{"formula": "Hf3B4", "sg": "Immm", "xc": "r2SCAN meta-GGA", "plasma energy [eV]": 4.4, "root mean square Fermi speed [×10⁶ m/s]": 0.61, "coupling weighted logarithmic mean phonon energy [meV]": 31, "coupling weighted root mean square phonon energy [meV]": 46, "lambda times mean square phonon energy [meV²]": 530, "phonon energy below which half of lambda lies [meV]": 21}
{"formula": "TiGeSb", "sg": "P4/nmm", "xc": "PBEsol+SOC", "superconducting temperature at other mu star (0.10) [K]": 0.00, "superconducting temperature at other mu star (0.16) [K]": 0.00}
{"formula": "orthorhombic Cu2ZnSiS4", "sg": "Pmn2_1, no. 31", "xc": "r2SCAN meta-GGA", "rms displacement along one axis at 0 K (Cu) [Å]": 0.051, "rms displacement along one axis at 0 K (Zn) [Å]": 0.048, "rms displacement along one axis at 0 K (Si) [Å]": 0.047, "rms displacement along one axis at 0 K (S) [Å]": 0.049}
{"formula": "SmMn(SeO3)2Cl", "sg": "P-1", "xc": "r²SCAN+U", "vibrational free energy (50 K) [meV/atom]": 60, "vibrational free energy (100 K) [meV/atom]": 57, "vibrational free energy (200 K) [meV/atom]": 44, "vibrational free energy (298 K) [meV/atom]": 23, "vibrational free energy (600 K) [meV/atom]": -79, "vibrational free energy (1000 K) [meV/atom]": -271}
{"formula": "AgPtTeO6", "sg": "C2/c", "case": "at 600 K", "xc": "r2SCAN meta-GGA", "median speed (heat carriers along the best direction) [km/s]": 2.0, "median lifetime (heat carriers along the best direction) [ps]": 6.8}
{"formula": "rhombohedral indium gallium oxide In3GaO6", "sg": "R-3, no. 148", "case": "n-type carriers", "xc": "r²SCAN+SOC", "highest power factor over relaxation time (300 K) [×10¹⁰ W/(m K² s)]": 1.9, "highest power factor over relaxation time (600 K) [×10¹⁰ W/(m K² s)]": 5.2, "highest power factor over relaxation time (900 K) [×10¹⁰ W/(m K² s)]": 9.4}
{"formula": "triclinic InPSeS3", "sg": "P1, no. 1", "case": "at 600 K", "xc": "r²SCAN+rVV10", "lattice thermal conductivity within one 100 nm grain (a) [W/(m K)]": 0.98, "lattice thermal conductivity within one 100 nm grain (b) [W/(m K)]": 0.98, "lattice thermal conductivity within one 100 nm grain (c) [W/(m K)]": 1.1}
{"formula": "hexagonal Pr3WO6Cl3", "sg": "P6_3/m, no. 176", "xc": "r2SCAN meta-GGA", "volume [Å³/atom]": 16}
{"formula": "monoclinic Cr3Se4", "xc": "r2SCAN meta-GGA", "remark": "without LO-TO splitting", "top optical phonon [cm-1]": 280}
{"formula": "monoclinic lanthanum aluminum nitride La2AlN3", "sg": "C2/c, no. 15", "xc": "r2SCAN meta-GGA", "static permittivity": 35}
{"formula": "rhombohedral YCr(BO3)2", "sg": "R-3, no. 148", "case": "at 600 K", "xc": "r²SCAN+U", "frequency below which heat is carried in 100 nm grains (50%) [cm-1]": 104, "frequency below which heat is carried in 100 nm grains (90%) [cm-1]": 310}
{"formula": "Rh2O3", "sg": "R-3c", "xc": "r2SCAN meta-GGA", "mean longitudinal polar phonon [meV]": 68}
{"formula": "Ga2(HPO3)3", "sg": "P63/m", "case": "at 600 K", "xc": "r2SCAN meta-GGA", "median speed (heat carriers along the worst direction) [km/s]": 1.6, "median lifetime (heat carriers along the worst direction) [ps]": 5.1}
{"formula": "tetragonal CuGa3As2Te2", "sg": "P-4m2, no. 115", "xc": "r2SCAN meta-GGA", "Frohlich coupling (hole)": 0.13, "Frohlich coupling (electron)": 0.050}
{"formula": "K2MgZn2Se4", "sg": "C2/m", "case": "at 300 K", "xc": "r²SCAN+rVV10", "lattice thermal conductivity within one 100 nm grain (a) [W/(m K)]": 0.67, "lattice thermal conductivity within one 100 nm grain (b) [W/(m K)]": 1.1, "lattice thermal conductivity within one 100 nm grain (c) [W/(m K)]": 0.50}
{"formula": "trigonal barium calcium ruthenium oxide Ba3CaRu2O9", "sg": "P-3m1, no. 164", "xc": "r2SCAN meta-GGA", "highest mode slope [cm-1/GPa]": 6.1, "highest mode Gruneisen parameter": 1.03, "least Gruneisen parameter of modes from 50 cm-1": 0.53, "bulk modulus [GPa]": 132}